compound & space group & case & method & remark & result & lab value \\
\hline
ScInN2 & P3m1 & - & SCAN & doubtful & orientationally averaged effective hole mass (harmonic average) 1.203 m0 & - \\
In4SeS3 & Pm & - & GW (G0W0@PBE) & - & calculated energy gap 1.32 eV & - \\
TiSiC2 & R3m & -1.6% uniaxial strain along [0001] & r2SCAN+D3(BJ)-ATM & - & calculated energy gap 1.60 eV & - \\
CsRbGe2Cl6 & Pm, No. 6 & +1.6% uniaxial deformation along [100] & DFT-PBEsol & - & lattice parameter along the a axis 5.923 angstrom; cell parameter along the b axis 6.976 angstrom; unit cell dimension c 7.939 angstrom; crystallographic density D_x 3.047 g/cm3; average nearest-neighbor distance 2.545 angstrom; minimum distance from Ge to its nearest neighbors 2.328 angstrom & - \\
zinc-blende AlP & F-43m & +2.4% biaxial strain in the (110) plane & DFT (LDA) & without LO-TO splitting & highest phonon wavenumber at q = 0 (without LO–TO splitting) 426 cm-1 & unstrained AlP (F-43m): zone-centre TO phonon 54.6 meV (300 K) \\
Ge3Si3C2 & Pmm2, No. 25 & (001) plane strained biaxially by +3.6%, remaining dimensions unchanged & GFN1-xTB (tight binding) & - & average DOS within approximately ±0.4 eV of the Fermi level 0.136 states/eV per atom & - \\
ZrSnS4 & P-4m2 & at 2 GPa & DFT-PBEsol & - & average volume per atom 20.5 Å^3/atom & - \\
InGaAsSb & P3m1, No. 156 & - & DFT-PBE & - & polycrystalline shear modulus in the Voigt-Reuss-Hill approximation 26.36 GPa; modulus of elasticity (Hill average) 66.46 GPa; C11 85.11 GPa; C12 31.90 GPa; C13 20.64 GPa; C33 100.4 GPa & - \\
gadolinium bromide tungstate (GdWO4Br) & P-1, No. 2 & - & PBE+U & - & average volume per atom 19.3 Å^3/atom & - \\
Ba2SrTi3O9 & Cmmm, No. 65 & under biaxial strain of +0.5% in the (001) plane & rigid-ion Morse (force field) & - & average volume per atom 12.6 Å^3/atom & - \\
SnSi2O6 & C222 & +1.6% biaxial strain in the (001) plane & MACE-MPA-0 (machine-learned potential) & - & ΔE vs. the undeformed cell 2.435 meV/atom; half-trace of the in-plane stress tensor (compression negative) 1.499 GPa & - \\
scandium orthotantalate (ScTaO4) & I-4m2, No. 119 & - & DFT-PBE & - & average volume per atom 13.3 Å^3/atom & - \\